Computed values

1. a free-standing (101) film of 8 cation layers cut from polar orthorhombic (Pca21) ZrO2, polar axis c, with 4 H2O taken up on each face per 37 Å² cell: r2SCAN+rVV10 (remark: not checked against measurements; it may have no barrier to the lower form; only metastable) cation interlayer distance d_7,8, counted from the positive polar face 1.866 angstrom
2. reaction of HCl with TaO(OH)2–OTaO(OH)2 (model compound for Ta2O5) that cleaves the Ta–O linkage in aqueous solution, with 3 extra waters treated explicitly, 1 mol L⁻¹ preassembled etchant, metal first coordinates the incoming group: LC-ωPBE-D3(BJ)/SMD//B3LYP-D4 (remark: this method missed its lab check; includes the metal's uptake of water; the metal may hold too few waters; forms with a further bridge, which can be much lower, were left out) Gibbs free energy of the reactant complex relative to the separated reactants at 25 °C -90.4 kJ mol⁻¹, relative Gibbs energy of TS1 (Ta-Cl formation, 25 °C, separated reactants taken as zero) -54.7 kJ mol⁻¹, relative Gibbs energy ΔG of the intermediate (bond uncleaved, incoming non-water group bound to the metal, 25 °C, separated reactants as zero) -89.9 kJ mol⁻¹, Gibbs free energy of the product complex relative to the separated reactants at 25 °C -68.8 kJ mol⁻¹
3. product complex (PC) for the abstraction MoCl5(g) + SiH3(g) → MoCl4(g) + SiH3Cl(g), triplet spin state: PW6B95-D3(BJ)//ωB97X-D3(BJ) (remark: not checked against measurements) ΔH_298 with respect to the isolated reactants -294.3 kJ mol⁻¹
4. rearranged form of amorphous Ta2O5 with OH, after adsorbing 3.1 HF per nm², removal of one surface atom as H2O(g), 1.27 nm² cell: r2SCAN+rVV10 (remark: not checked against measurements; an upper bound; one patch of a glass that a learned potential made) ΔE_removal at the most favorable site found, with any ligands drawn from the surface 1.05 eV
5. a 2-atom Au cluster on W(110), lowest form found, unreacted with the surface: RPBE (remark: the same calculation in r2SCAN+rVV10 missed its lab check) energy gain per atom on clustering of isolated adatoms (positive if clustering is favorable) -0.01 eV, dissociation energy for loss of one atom as an isolated adatom -0.03 eV, formation energy per atom relative to the bulk metal -0.71 eV, binding energy per atom relative to free atoms (positive = bound) 3.17 eV
6. alpha-aluminum(III) oxide (space group R-3c, rhombohedral), carbon–vacancy complex (CO–VO), in the q = 0 charge state: DFT (r2SCAN) net Bader charge of one oxygen atom located 2.9 Å from the centre of the defect -1.69 e, net Bader charge of one oxygen atom located 3.0 Å from the centre of the defect -1.68 e, average Bader charge of 2 Al atoms 3.0 Å from the defect center 2.46 e, net Bader charge of one oxygen atom located 3.3 Å from the centre of the defect -1.68 e, net Bader charge of one oxygen atom located 3.4 Å from the centre of the defect -1.68 e, net Bader charge of one oxygen atom located 3.5 Å from the centre of the defect -1.68 e
7. bare Mo(110) slab, MoO2Cl2 adsorbed on a full inhibitor layer of 1,3-dimethylimidazol-2-ylidene (bound by IMe → C5H7N2* + ½ H2; 2.6 per nm²), 1.54 nm² surface unit cell: transition-state theory on r2SCAN+rVV10 (remark: not checked against measurements; the inhibitors move aside, over an unknown barrier; with estimated vibrations) Arrhenius activation energy of molecular desorption at 400 °C 1.68 eV, log10 of the prefactor of molecular desorption in s⁻¹ at 400 °C 18.2, log10(k_des/s⁻¹) for molecular desorption at 250 °C 1.9, log10(k_des/s⁻¹) for molecular desorption at 400 °C 5.6, log10(k_des/s⁻¹) for molecular desorption at 550 °C 7.9
8. lead zirconate titanate 50/50 (space group R3m, rhombohedral), antimony substituting for titanium (SbTi), at the chemical-potential limit giving the lowest formation energy, Δμ(Sb) = -0.06 eV, Δμ(Ti) = -5.38 eV (elemental references): r2SCAN with HSE06 band edges (remark: not checked against measurements) formation energy at the VBM for charge state +1 -2.11 eV, formation energy with the Fermi level at midgap -0.17 eV
9. bare C54-TiSi2(001), Si atom (bonded to 3 H, and to Ti of the surface) of intact adsorbed SiH4, coverage 0.64 per nm²: PBEsol ΔSCF on r2SCAN+rVV10 geometries (remark: not checked against measurements; the thin slab distorts; the surface is metastable, as it has a lower form) Si 2p3/2 binding energy shift relative to Si bonded to 4 H in gas-phase SiH4, with the work function of the adsorbate-free surface added -3.29 eV
10. bcc W(110) / C54 TiSi2(001) junction, bottom layer first, surface-cell ratio 11:4, at most 1.7% strain, each crystal's close-packed direction rotated by 12° relative to that of the one below, lattice parameters ordered a < b < c: DFT (r2SCAN) (remark: this method missed its lab check; an idealized interface) W_ad (TiSi2 on W) 4.32 J/m^2
11. a 4-layer stack of WS2 in AbA BcB AbA BaB stacking, sites lettered from the bottom, anions in capitals: rev-vdW-DF2 (remark: not checked against measurements) VBM relative to the vacuum level above -5.355 eV, conduction band edge E_c relative to the vacuum level on the upper side -4.244 eV
12. Ir(111) (clean surface), O atom (bonded to C, and to Ir of the surface) of intact adsorbed EtCOOH, areal coverage of 0.98 per square nanometer: r2SCAN+rVV10 d_O-C 1.24 angstrom, bond length between adsorbate O and surface Ir 2.13 angstrom, vertical position with respect to the top non-H surface atom prior to adsorption 2.2 angstrom
13. SiI3CH3(ads) on Si-terminated WSi2(112), tetragonal phase: RPBE//rev-vdW-DF2 (remark: the same calculation in rev-vdW-DF2 missed its lab check) energy of adsorption (negative = exothermic) 0.32 eV, formation energy referenced to gas-phase CH4, SiH4, HI and H2 -1.27 eV
14. VC (space group Fm-3m), H migration by the interstitial mechanism, at the highest saddle for diffusion in three dimensions, H next to 2 C and 2 V: DFT (r2SCAN) (remark: run without spin, though r2SCAN would give the crystal moments) partial charge on hydrogen from Bader analysis 0.04 e, V_Bader(H) 1.9 Å^3
15. amorphous InGaO_x (In/Ga = 1/1), O atom (neighbours In at 2.11 Å (which has 5 O), In at 2.21 Å (5 O), In at 2.21 Å (6 O), In at 2.34 Å (7 O); 2.97 Å from the defect) at an O vacancy holding two H (charge +1; as H2; the missing O was bonded to 1 In and 2 Ga; nearest metals Ga at 1.8 Å, In at 2.1 Å, Ga at 3.0 Å, Ga at 3.0 Å and Ga at 3.2 Å): DFT (r2SCAN) (remark: not checked against measurements; a learned potential made the glass; it may ionize in a larger cell; this form is never the stable one in HSE06) A_iso(¹⁷O) -85.0 MHz, ¹⁷O hyperfine tensor eigenvalue closest to zero -71.0 MHz, principal value of A(¹⁷O) with the second-largest magnitude -72.0 MHz, principal ¹⁷O hyperfine coupling constant of largest magnitude -111 MHz
16. Ce-substituted ZrO2 with the tetragonal P42/nmc structure and an Ce cation fraction of 37.5%, fully relaxed, single Zr20Ce12O64 SQS: r2SCAN+rVV10 (remark: not checked against measurements) theoretical energy gap (counting any defect levels) 2.39 eV